First-principles data

[r2SCAN meta-GGA] Ta2Mo5 [R-3m], (0001)-oriented surface, 12.8 Å thick film: mean distance to the closest neighbouring atom = 2.643 Å, slab thickness between the outermost nuclei = 11.47 Å, shortest interatomic distance = 2.494 Å
[DFT (PBEsol)] NbNi8, film with its surfaces parallel to the (100) planes, around 11 Å thick, {110} surface in the parent cubic setting, substitutional Co on the outermost Ni sites: mean distance to the closest neighbouring atom = 2.425 Å, thickness excluding van der Waals radii = 9.913 Å, nearest-neighbor distance between a substituted site and the rest of the film = 2.319 Å
[r2SCAN meta-GGA] CaCuAl [Pnma], (100)-oriented surface, 14.0 Å thick film: mean distance to the closest neighbouring atom = 2.637 Å, slab thickness between the outermost nuclei = 13.19 Å, shortest interatomic distance = 2.403 Å
[r2SCAN+rVV10] CrAlSe3 [Cmc2_1], two-dimensional (2D) nanosheet, thickness 1 layer: mean distance to the closest neighbouring atom = 2.402 Å, thickness excluding van der Waals radii = 7.110 Å, lattice constant a = 3.764 Å, cell length b = 6.142 Å
[r2SCAN meta-GGA] NbAu4Ag [P4/mmm], (110) surface, 4.1 Å film: mean distance to the closest neighbouring atom = 2.824 Å, slab thickness between the outermost nuclei = 2.177 Å, shortest interatomic distance = 2.724 Å
[HSE06 hybrid DFT] SrYAgSSe2 [Cmcm], (110)-oriented surface, 11.8 Å thick film: mean distance to the closest neighbouring atom = 2.651 Å, slab thickness between the outermost nuclei = 11.64 Å, shortest interatomic distance = 2.518 Å
[r2SCAN meta-GGA] Co2Pd2Ni3 [Imm2], (010)-oriented surface, 8.8 Å thick film: mean distance to the closest neighbouring atom = 2.471 Å, slab thickness between the outermost nuclei = 7.279 Å, shortest interatomic distance = 2.360 Å
[r2SCAN meta-GGA] In2Ga2AlN5 [C2], (100)-oriented surface, 3.7 Å thick film: mean distance to the closest neighbouring atom = 1.876 Å, slab thickness between the outermost nuclei = 3.235 Å, shortest interatomic distance = 1.676 Å
[DFT (PBEsol)] Ta7Cr6, film with its surfaces parallel to the (10-11) planes, ~8 Å thick, outermost Cr replaced by Co: mean distance to the closest neighbouring atom = 2.478 Å, thickness excluding van der Waals radii = 7.351 Å, nearest-neighbor distance between a substituted site and the rest of the film = 2.440 Å
[HSE06 hybrid DFT] RbNa2Bi [Fm-3m], (110)-oriented surface, 11.3 Å thick film: mean distance to the closest neighbouring atom = 3.305 Å, slab thickness between the outermost nuclei = 11.19 Å, shortest interatomic distance = 3.155 Å
[r2SCAN meta-GGA] Au3Ag7 [C2/m], (100)-oriented surface, 14.4 Å thick film: mean distance to the closest neighbouring atom = 2.843 Å, slab thickness between the outermost nuclei = 12.93 Å, shortest interatomic distance = 2.801 Å
[r2SCAN meta-GGA] lanthanum cobaltite [Pnma], (100)-oriented surface, 10.6 Å thick film: mean distance to the closest neighbouring atom = 1.986 Å, slab thickness between the outermost nuclei = 10.32 Å, shortest interatomic distance = 1.837 Å
[r2SCAN meta-GGA] In2S3 [Fddd], (010) surface, 8.0 Å film: mean distance to the closest neighbouring atom = 2.524 Å, slab thickness between the outermost nuclei = 6.547 Å, shortest interatomic distance = 2.473 Å
[r2SCAN+D3(BJ)] ordered HfSe1.2Te0.8 [Cm], two-dimensional (2D) nanosheet, 2 monolayers: mean distance to the closest neighbouring atom = 2.718 Å, thickness excluding van der Waals radii = 10.41 Å, mean interlayer d-spacing = 6.593 Å
[r2SCAN meta-GGA] ZrTiC2 [R-3m], (11-20) surface, 6.4 Å film: mean distance to the closest neighbouring atom = 2.057 Å, slab thickness between the outermost nuclei = 4.777 Å, shortest interatomic distance = 2.015 Å
[r2SCAN meta-GGA] YAuSi [P-62m], (10-10)-oriented surface, 18.0 Å thick film: mean distance to the closest neighbouring atom = 2.707 Å, slab thickness between the outermost nuclei = 17.04 Å, shortest interatomic distance = 2.575 Å